{"compound": "tetragonal Sr2MoO5", "space_group": "I4mm", "system": "fixed Ba2MoO5 cell", "method": "AM05", "remark": "doubtful", "hole effective mass m_h* harmonically averaged over directions [mₑ]": 3.229}
{"compound": "Rb2AgLuF6", "space_group": "Fm-3m", "method": "r2SCAN meta-GGA", "remark": "doubtful", "hole effective mass m_h* harmonically averaged over directions [mₑ]": 2.280}
{"compound": "CdZn5S6", "space_group": "R3", "system": "+4.5% uniaxial strain along [11-20]", "method": "r2SCAN meta-GGA", "hole effective mass m_h* harmonically averaged over directions [mₑ]": 0.485, "strain energy E_s [meV per atom]": 10.73, "stress along the uniaxial loading direction (positive for tension) [GPa]": 3.862}
{"compound": "cubic BaO (barium oxide)", "space_group": "Pm-3m", "system": "fixed SrO cell", "method": "WC", "hole effective mass m_h* harmonically averaged over directions [mₑ]": 0.812}
{"compound": "trigonal Pb3P2Se6", "space_group": "P-3", "system": "-1% axial strain in the [1-100] direction", "method": "r2SCAN meta-GGA", "hole effective mass m_h* harmonically averaged over directions [mₑ]": 0.325, "strain energy E_s [meV per atom]": 0.225, "stress along the uniaxial loading direction (positive for tension) [GPa]": -0.239}
{"compound": "monoclinic ZrSi2GeO8", "space_group": "Cm", "method": "DFT (PBEsol)", "hole effective mass m_h* harmonically averaged over directions [mₑ]": 2.615}
{"compound": "β-CuCNS", "space_group": "R3m", "method": "r2SCAN meta-GGA", "hole effective mass m_h* harmonically averaged over directions [mₑ]": 0.704}
{"compound": "tetragonal PbB2Se4", "space_group": "I422", "method": "WC", "remark": "doubtful", "hole effective mass m_h* harmonically averaged over directions [mₑ]": 0.411}
{"compound": "cubic Sr2ScAuO6", "space_group": "Fm-3m", "system": "P = 6 GPa", "method": "mTASK", "remark": "doubtful", "hole effective mass m_h* harmonically averaged over directions [mₑ]": 2.151}
{"compound": "trigonal Sn2SiSSe5", "space_group": "P3m1", "method": "r2SCAN+rVV10", "hole effective mass m_h* harmonically averaged over directions [mₑ]": 0.560, "isotropic shear modulus μ (Hill approximation) [GPa]": 20.48, "Young's modulus E in the Hill approximation [GPa]": 51.31, "second-order elastic constant C11 [GPa]": 120.5, "second-order elastic constant C12 [GPa]": 39.49}
{"compound": "triclinic tetrathiafulvalene (C6H4S4)", "method": "rVV10", "hole effective mass m_h* harmonically averaged over directions [mₑ]": 2.543}
{"compound": "monoclinic Cs4CdZnSn2", "space_group": "C2/m", "method": "DFT (PBEsol)", "hole effective mass m_h* harmonically averaged over directions [mₑ]": 0.565}